{"formula": "ordered Ag3TeSe3Br0.5Cl0.5", "sg": "R3m, #160", "xc": "r2SCAN", "E_form [eV per atom]": -0.22}
{"formula": "ZrAgZn2", "sg": "Fm-3m", "xc": "r2SCAN+SOC", "E_form [eV per atom]": -0.18}
{"formula": "Ge2Si", "sg": "P2/m, #10", "xc": "PET-MAD-S 1.6 (machine-learned potential)", "E_form [eV per atom]": 0.00}
{"formula": "Na3MoO3F3", "sg": "R3, #146", "xc": "LDA", "E_form [eV per atom]": -2.67}
{"formula": "MgLa3Al2", "sg": "P4/mmm, #123", "xc": "PBEsol", "E_form [eV per atom]": -0.26}
{"formula": "Ba3NiRu2Ir3Sb4As2", "sg": "C2", "xc": "HSE06", "remark": "doubtful: it includes the strain energy of another functional's geometry", "E_form [eV per atom]": -0.64}
{"formula": "ordered Ir2Te2.25S0.75", "sg": "P1, #1", "xc": "LDA", "remark": "doubtful: it includes the strain energy of another functional's geometry", "E_form [eV per atom]": -0.06}
{"formula": "ordered Sr0.2Ca0.8S", "sg": "C2/m, #12", "xc": "BEEF-vdW", "remark": "doubtful: it includes the strain energy of another functional's geometry", "E_form [eV per atom]": -2.27}
{"formula": "ScBiSb2Se6", "sg": "Cm, #8", "case": "isolated sheet, 1L", "xc": "SG4", "remark": "doubtful: it includes the strain energy of another functional's geometry", "E_form [eV per atom]": -0.62}
{"formula": "ordered Mg0.75Hg0.25Se", "sg": "P-43m, #215", "xc": "PBEsol+D3", "E_form [eV per atom]": -0.95}
{"formula": "Mg4CuSe5", "sg": "Immm, #71", "xc": "LDA", "remark": "doubtful: it includes the strain energy of another functional's geometry", "E_form [eV per atom]": -0.98}
{"formula": "Cd4SnGe3As8", "sg": "C2", "xc": "optB86b-vdW", "remark": "doubtful: it includes the strain energy of another functional's geometry", "E_form [eV per atom]": -0.04}
{"formula": "Ti2Ni3Cu", "sg": "P-3m1, #164", "xc": "HSE06", "remark": "doubtful: it includes the strain energy of another functional's geometry", "E_form [eV per atom]": -0.28}
{"formula": "ordered Mn2Co4AlSn0.5Si0.5", "sg": "C2/m, #12", "xc": "HSE06", "remark": "doubtful", "E_form [eV per atom]": -0.28}
{"formula": "LiScI4", "sg": "C2/m, #12", "xc": "LDA", "remark": "doubtful: it includes the strain energy of another functional's geometry", "E_form [eV per atom]": -1.58}
{"formula": "BiSb2GaSe6", "sg": "Cm, #8", "xc": "r2SCAN+rVV10", "remark": "doubtful: it includes the strain energy of another functional's geometry", "E_form [eV per atom]": -0.34}
{"formula": "Co2PdNi", "sg": "P-6m2, #187", "xc": "vdW-DF2", "remark": "doubtful: it includes the strain energy of another functional's geometry", "E_form [eV per atom]": 0.22}
{"formula": "TiMnPd6Zn8", "sg": "I4/mmm, #139", "xc": "PBEsol", "remark": "doubtful", "E_form [eV per atom]": -0.42}
{"formula": "RuCo3Cu", "sg": "R3m, #160", "xc": "BEEF-vdW", "remark": "doubtful: it includes the strain energy of another functional's geometry", "E_form [eV per atom]": 0.18}
{"formula": "ScIn2Ga4AlAs8", "sg": "Pm, #6", "xc": "PET-OMat-S (machine-learned potential)", "E_form [eV per atom]": -0.35}
{"formula": "SnO2", "sg": "Fd-3m, #227", "xc": "MACE-MPA-0 (machine-learned potential)", "E_form [eV per atom]": -1.63, "observed": "SnO2 (tetragonal, P42/mnm): formation enthalpy = -580.7 kJ/mol (298 K)"}
{"formula": "ZrCoZn4", "sg": "Pmma, #51", "xc": "LDA", "remark": "doubtful: it includes the strain energy of another functional's geometry", "E_form [eV per atom]": -0.23}
{"formula": "Ga2AlAsTeS2", "sg": "Cm, #8", "xc": "LDA", "remark": "doubtful: it includes the strain energy of another functional's geometry", "E_form [eV per atom]": -0.53}
{"formula": "Cu8Ni4InSn3", "sg": "I4mm, #107", "xc": "SOGGA11", "remark": "doubtful: it includes the strain energy of another functional's geometry", "E_form [eV per atom]": -0.05}
{"formula": "Ga4AlN2As3", "sg": "R3m, #160", "xc": "LDA", "remark": "doubtful: it includes the strain energy of another functional's geometry", "E_form [eV per atom]": -0.29}
{"formula": "Ni5AsTeSe", "sg": "Cmcm, #63", "xc": "r2SCAN+D3(BJ)", "E_form [eV per atom]": -0.24}
{"formula": "CoNi2Sn4", "sg": "C2/m, #12", "xc": "PET-OMat-S (machine-learned potential)", "E_form [eV per atom]": -0.18}
{"formula": "YInGa2Al2N6", "sg": "C2", "xc": "LDA", "E_form [eV per atom]": -1.10}
{"formula": "Rh2AgZn3", "sg": "P4/mmm, #123", "xc": "r2SCAN", "E_form [eV per atom]": -0.35}
{"formula": "MgCuSiO4", "sg": "Imma", "xc": "HSE06", "remark": "doubtful: it includes the strain energy of another functional's geometry", "E_form [eV per atom]": -2.17}
{"formula": "Ta3WB4", "sg": "Cm", "xc": "r2SCAN", "E_form [eV per atom]": -0.75}
{"formula": "La2AgCu", "sg": "Pmn21", "xc": "PET-MAD-S 1.6 (machine-learned potential)", "remark": "doubtful: it relaxed to a cell whose proportions differ from the given one's by over 8%", "E_form [eV per atom]": -0.20}